Calculated properties

Within PET-OMAD-S (machine-learned potential), the (010) surface of YRhGa (Pnma) (8.5 Å film) is found to have a γ_surf of 1.39 J m-2.
Within HSE, La2Ag3Cu (Pmm2) is found to have a theoretical electronic band gap of 0.00 eV.
ZrSn3Te4S4 (P2/m) was studied in HSE06+D3(BJ) (remark: doubtful: it includes the strain energy of another functional's geometry), where its mixing energy relative to ZrSn3S8 and ZrSn3Te8 in the P2/m structure equals 18.03 meV/atom.
Within r²SCAN, In substituting for Cd (site 1 of 4) in Mg3Cd4S6Se (Cm) (1 in 8) is found to have a lattice parameter a of 13.70 Å, a b lattice parameter of 4.130 Å, a lattice parameter c of 12.39 Å, an average bond length at the dopant site (4 nearest neighbors) of 2.669 Å and a relative change in mean atomic volume of 1.254 %.
Y2Cu2Ga (Cmmm) was studied in SevenNet-l3i5 (machine-learned potential), where its frequency of the lowest Γ-point optical mode (negative values denote imaginary frequencies) equals 84.99 cm⁻¹.
Within B1WC, a neutral H interstitial in Rb2O (R-3m) (24-atom cell) (remark: doubtful) is found to have a total magnetic moment per cell of 0.500 μB and a maximum atom-resolved spin moment of 0.007 μB.
Within GGA-PBEsol, a neutral As vacancy (V_As) (site 1 of 2) in Co2As2O7 (P1) (supercell of 33 atoms) (remark: not the ground state) is found to have a total magnetic moment per cell of 19 μB and a maximum atom-resolved spin moment of 2.759 μB.
Within HSEsol, an Y3Ir2NiAl3(10-10) slab (P-62m) (film thickness 6.0 Å) is found to have a vacuum work function of 3.21 eV.
YZr4Ru5 (P4/mmm) was studied in r2SCAN+rVV10, where its volume per atom equals 17.6 Å^3/atom.
Within HSE06+D3(BJ), La-site Bi (Bi_La) in La2SnI2 (R-3m) (1 out of 14) is found to have an energy of substitution of 2.23 eV.
a HgZn2Se3(010) slab (Cc) (film thickness 6.2 Å) was studied in r²SCAN, where its theoretical electronic band gap equals 1.75 eV.
The (100) surface of MgAg2GeS4 (I-4) (8.5 Å film) was studied in HISS, where its ionization potential equals 7.09 eV.